The reaction SiH2Cl* → SiH* + HCl(g) (elimination from an adsorbed fragment; the group's Cl leaves with one of its own H atoms) at two bonded surface atoms (Si-SiH2Cl and Si-H) on H-terminated Si(110) except at the reaction site (1.25 nm² cell) was studied in transition-state theory on HSE06-D3(BJ)//r²SCAN+rVV10 (remark: not checked against measurements; the products lie above the transition state), where its base-10 logarithm of the barrier-crossing rate constant in s⁻¹ at 400 °C equals -6.6, its base-10 logarithm of the barrier-crossing rate constant in s⁻¹ at 600 °C equals -2.0, its base-10 logarithm of the barrier-crossing rate constant in s⁻¹ at 800 °C equals 0.9 and its base-10 logarithm of the barrier-crossing rate constant in s⁻¹ at 1000 °C equals 2.9.

Within transition-state theory on rev-vdW-DF2//r²SCAN+rVV10, the reaction O-H* + SiMe(OMe)3 → O-SiMe(OMe)2* + MeOH (first ligand exchange) on α-cristobalite SiO2(101) with 4.9 single silanols per nm² (1.63 nm² cell) (remark: r2SCAN+rVV10 missed its lab check on barriers; a higher saddle may lie on the way) is found to have a log₁₀ of the first-order rate constant for reaction from the adsorbed state, in s⁻¹, at 100 °C of -1.5, a log₁₀ of the first-order rate constant for reaction from the adsorbed state, in s⁻¹, at 200 °C of 1.2, a log₁₀ of the first-order rate constant for reaction from the adsorbed state, in s⁻¹, at 300 °C of 3.0 and a log₁₀ of the first-order rate constant for reaction from the adsorbed state, in s⁻¹, at 400 °C of 4.2.

Within transition-state theory on RPBE//r²SCAN+rVV10, the reaction H* + H* → H2(g) (recombinative desorption) at neighbouring atoms of two dimers in one row (Si-H and Si-H) on otherwise clean 2×1-reconstructed Si(001) with one Ga atom at the closest like top site that shares no bond with the site (2.36 nm² cell) (remark: r2SCAN+rVV10 missed its lab check on barriers; a bare dimer is flat rather than buckled in some state) is found to have a base-10 logarithm of the barrier-crossing rate constant in s⁻¹ at 400 °C of -0.8, a base-10 logarithm of the barrier-crossing rate constant in s⁻¹ at 600 °C of 2.6, a base-10 logarithm of the barrier-crossing rate constant in s⁻¹ at 800 °C of 4.8 and a base-10 logarithm of the barrier-crossing rate constant in s⁻¹ at 1000 °C of 6.3.

The reaction O-H* + Zr(NEtMe)4 → O-Zr(NEtMe)3* + HNEtMe (first ligand exchange) on hydroxyl-covered α-Al$_{2}$O$_{3}$(0001) surface bearing 15.3 bridging OH groups nm⁻² (1.37 nm² cell) was studied in transition-state theory on HSE06-D3(BJ)//r²SCAN+rVV10 (remark: r2SCAN+rVV10 missed its lab check on barriers), where its log₁₀ of the first-order rate constant for reaction from the adsorbed state, in s⁻¹, at 100 °C equals 7.2, its log₁₀ of the first-order rate constant for reaction from the adsorbed state, in s⁻¹, at 200 °C equals 8.4, its log₁₀ of the first-order rate constant for reaction from the adsorbed state, in s⁻¹, at 300 °C equals 9.1 and its log₁₀ of the first-order rate constant for reaction from the adsorbed state, in s⁻¹, at 400 °C equals 9.6.

Within transition-state theory on ωB97M-V//r²SCAN+rVV10, the reaction O-SiH2(NEt2)* + H2O → O-SiH2(OH)* + HNEt2 (co-reactant's ligand exchange; following O-H* + SiH2(NEt2)2 → O-SiH2(NEt2)* + HNEt2; the grafted Si is bonded to one O of the surface) on a-InGaZnO$_{4}$ surface, OH coverage 6.9 nm⁻² (1.16 nm² cell) (remark: r2SCAN+rVV10 missed its lab check on barriers; a lower path may exist; one patch of a glass that a learned potential made) is found to have a log₁₀ of the first-order rate constant for reaction from the adsorbed state, in s⁻¹, at 300 °C of 4.0 and a log₁₀ of the first-order rate constant for reaction from the adsorbed state, in s⁻¹, at 400 °C of 5.1.

The reaction SiH3CH3(g) → SiH2CH3* + H* (dissociative adsorption) at the two atoms of one dimer (bare Ge and bare Ge) on clean Si(001)-2×1, with its top layer of Ge (2.36 nm² cell) was studied in transition-state theory on r²SCAN+rVV10 (remark: this method missed its lab check on barriers), where its log₁₀ of the first-order rate constant for reaction from the adsorbed state, in s⁻¹, at 800 °C equals 9.6 and its log₁₀ of the first-order rate constant for reaction from the adsorbed state, in s⁻¹, at 1000 °C equals 10.0.

Within transition-state theory on rev-vdW-DF2//r²SCAN+rVV10, the reaction Ge2H6(g) + H* → GeH3* + GeH4(g) (exchange with a surface group; the molecule's Ge atom gives one of its own H atoms to the leaving group, and takes the surface's) at a surface Si atom on hydrogen-passivated silicon (001) 2×1 surface with one buried C atom just under the reaction site (2.36 nm² cell) (remark: not checked against measurements) is found to have a log₁₀ of the first-order rate constant for reaction from the adsorbed state, in s⁻¹, at 800 °C of 7.3.

The etch step *Co + *I → CoI(g) (the Co is an adatom, and takes I from the terrace) on Co(0001) whose terrace holds 1.2 I atoms per nm² (0.84 nm² cell) was studied in transition-state theory on rev-vdW-DF2//r²SCAN+rVV10 (remark: not checked against measurements; a higher saddle may lie on the way; the products lie above the transition state), where its log10 of the first-order rate constant k (s⁻¹) for crossing the barrier at 25 °C equals 9.5, its log10 of the first-order rate constant k (s⁻¹) for crossing the barrier at 250 °C equals 10.8 and its log10 of the first-order rate constant k (s⁻¹) for crossing the barrier at 600 °C equals 11.5.

Within transition-state theory on RPBE//r²SCAN+rVV10, the etch step *NbOF + *F → NbOF2(g) (the Nb is an adatom, and takes F from the terrace) on Nb(110) whose terrace holds 3.3 F atoms per nm² (1.23 nm² cell) (remark: not checked against measurements; a higher saddle may lie on the way; its electronic state is in doubt; the products lie above the transition state) is found to have a log10 of the first-order rate constant k (s⁻¹) for crossing the barrier at 25 °C of 6.9, a log10 of the first-order rate constant k (s⁻¹) for crossing the barrier at 250 °C of 9.7 and a log10 of the first-order rate constant k (s⁻¹) for crossing the barrier at 600 °C of 11.1.

The reaction H* + H* → H2(g) (recombinative desorption) with one atom from each of two neighbouring top atoms that aren't dimerised (GeH-H and GeH-H) on hydrogen-terminated Ge(001)-2×1 surface, in-plane strain −3.0% (positive = tensile) (2.41 nm² cell) was studied in transition-state theory on RPBE//r²SCAN+rVV10 (remark: r2SCAN+rVV10 missed its lab check on barriers; a lower path may exist), where its base-10 logarithm of the barrier-crossing rate constant in s⁻¹ at 300 °C equals -0.7, its base-10 logarithm of the barrier-crossing rate constant in s⁻¹ at 400 °C equals 1.8 and its base-10 logarithm of the barrier-crossing rate constant in s⁻¹ at 500 °C equals 3.6.

Within transition-state theory on HSE06-D3(BJ)//r²SCAN+rVV10, the reaction SiH2Cl2(g) → SiHCl2* + H* (dissociative adsorption; SiHCl2 goes to the P atom and H to the Ge atom) at the two atoms of one dimer (bare Ge and bare P) on 2×1 reconstruction of the clean Ge(001) surface (2.56 nm² cell) (remark: r2SCAN+rVV10 missed its lab check on barriers) is found to have a log₁₀ of the first-order rate constant for reaction from the adsorbed state, in s⁻¹, at 300 °C of 8.0, a log₁₀ of the first-order rate constant for reaction from the adsorbed state, in s⁻¹, at 400 °C of 8.5 and a log₁₀ of the first-order rate constant for reaction from the adsorbed state, in s⁻¹, at 500 °C of 8.9.

The reaction NH2* + H* → NH3(g) (recombinative desorption) at two neighbouring top atoms (Sc-NH2 and Ga-H) on H-terminated GaN(0001) apart from the reaction site (H on three top atoms in four, 1.05 nm² cell) was studied in transition-state theory on RPBE//r²SCAN+rVV10 (remark: r2SCAN+rVV10 missed its lab check on barriers; the products lie above the transition state; the surface rearranged as it relaxed), where its base-10 logarithm of the barrier-crossing rate constant in s⁻¹ at 700 °C equals 4.6, its base-10 logarithm of the barrier-crossing rate constant in s⁻¹ at 900 °C equals 6.2 and its base-10 logarithm of the barrier-crossing rate constant in s⁻¹ at 1100 °C equals 7.4.